SevenNet-0 (machine-learned potential) run on ordered Ge0.5Si2.5N4 (Pm), neutral antisite Ge on the N sublattice (GeN) (site 6 of 8), 28-atom cell, from the pure elements finished: defect formation enthalpy ΔHf = 7.3 eV
LDA run on Ga2AlP2As (Imm2), neutral antisite As on the Ga sublattice (AsGa) (next to 4 P), 30-atom cell, from the pure elements (remark: doubtful: it includes the strain energy of another functional's geometry) finished: defect formation enthalpy ΔHf = 2.2 eV
PBE run on ZrTaC2 (P4/mmm), neutral C vacancy (VC) (next to 4 Ta and 2 Zr), under -1.6% of biaxial strain in the (001) plane, 32-atom cell, from the pure elements finished: defect formation enthalpy ΔHf = 0.7 eV
PBE run on β-Ge3N4 (P63/m), neutral Ge self-interstitial (Ge_i), 28-atom cell, Ge-rich finished: defect formation enthalpy ΔHf = 4.6 eV
r2SCAN+rVV10 run on beta-InCl, neutral H interstitial defect (H_i), 24-atom cell, Cl-rich (remark: doubtful) finished: defect formation enthalpy ΔHf = 1.1 eV
r2SCAN+rVV10 run on GeBi2Sb2Te7 (P3m1), neutral Sb vacancy (VSb) (site 2 of 2), 36-atom cell, from the pure elements (remark: doubtful: it includes the strain energy of another functional's geometry) finished: defect formation enthalpy ΔHf = 2.0 eV
MACE-MPA-0+D3(BJ) (machine-learned potential) run on HfZrTi2O8 (Pm), neutral Ti self-interstitial (Ti_i), 24-atom cell, from the pure elements finished: defect formation enthalpy ΔHf = 1.2 eV
LDA run on β-Si3N4, neutral antisite N on the Si sublattice (NSi), 28-atom cell, N-rich (remark: doubtful: it includes the strain energy of another functional's geometry) finished: defect formation enthalpy ΔHf = 5.7 eV
PBEsol run on Cu2NF (P-4m2), neutral N vacancy (VN), 32-atom cell, from the pure elements (remark: doubtful: it includes the strain energy of another functional's geometry) finished: defect formation enthalpy ΔHf = -1.1 eV
PBE run on ordered Sc0.6Al0.4N (R-3m), neutral Al vacancy (VAl), 40-atom cell, from the pure elements (remark: doubtful: it includes the strain energy of another functional's geometry) finished: defect formation enthalpy ΔHf = 7.9 eV
PBE run on LiCl (Immm), neutral Cl vacancy (VCl), under +1.5% of biaxial strain in the (110) plane, 54-atom cell, Cl-rich (remark: doubtful: it includes the strain energy of another functional's geometry) finished: defect formation enthalpy ΔHf = 4.5 eV
PET-OMat-S (machine-learned potential) run on Mg6ZnO7 (C2/m), neutral Mg vacancy (VMg) (site 2 of 3), 42-atom cell, from the pure elements finished: defect formation enthalpy ΔHf = 7.8 eV
PBEsol+D3(BJ) run on InAlO3 (P63/mmc), neutral antisite In on the Al sublattice (InAl), 30-atom cell, from the pure elements (remark: doubtful: it includes the strain energy of another functional's geometry) finished: defect formation enthalpy ΔHf = 4.0 eV
PBE run on ordered Mg0.5Zn0.5O (P-4m2), neutral Mg vacancy (VMg), 32-atom cell, from the pure elements finished: defect formation enthalpy ΔHf = 8.0 eV
PBE run on RbO3Cl (R3m), neutral O vacancy (VO), 35-atom cell, from the pure elements finished: defect formation enthalpy ΔHf = 1.0 eV
PBE run on CrFeO3 (R-3), neutral Cr vacancy (VCr), 40-atom cell, from the pure elements finished: defect formation enthalpy ΔHf = 4.6 eV
LDA run on Cs2Rb2Cl3Br (Pmm2), neutral Cl vacancy (VCl) (next to 2 Br, 4 Cl, 4 Cs and 4 Rb), under +0.8% of biaxial strain in the (100) plane ({110} on the underlying tetragonal axes), 32-atom cell, from the pure elements (remark: doubtful: it includes the strain energy of another functional's geometry) finished: defect formation enthalpy ΔHf = 5.5 eV
PBE+D3(BJ) run on 1T-NiTe2, neutral Ni vacancy (VNi), 27-atom cell, Te-rich finished: defect formation enthalpy ΔHf = 0.5 eV
PBE run on Na2Zn2AsSb (P4mm), neutral Sb-on-As antisite, 24-atom cell, from the pure elements (remark: doubtful: it includes the strain energy of another functional's geometry) finished: defect formation enthalpy ΔHf = 0.4 eV
PBEsol run on zinc-blende ZnSe (F-43m), neutral Se vacancy (VSe), 32-atom cell, Se-rich finished: defect formation enthalpy ΔHf = 3.7 eV
r2SCAN+rVV10 run on Nb2WMoSe8 (Pmm2), neutral Se vacancy (VSe) (next to 2 Mo and 1 Nb), 24-atom cell, from the pure elements (remark: doubtful: it includes the strain energy of another functional's geometry) finished: defect formation enthalpy ΔHf = 3.0 eV
PET-MAD-S 1.6 (machine-learned potential) run on Sn2Si5Ge7 (Imm2), neutral Sn vacancy (VSn), 28-atom cell, from the pure elements finished: defect formation enthalpy ΔHf = 2.5 eV
r²SCAN run on CdHgSSe (Pmm2), neutral S-on-Hg antisite, 32-atom cell, from the pure elements (remark: doubtful: it includes the strain energy of another functional's geometry) finished: defect formation enthalpy ΔHf = 2.2 eV
PBE run on TiS2 (P-3m1), neutral Ti self-interstitial (Ti_i), 27-atom cell, Ti-rich (remark: doubtful: it includes the strain energy of another functional's geometry) finished: defect formation enthalpy ΔHf = -2.4 eV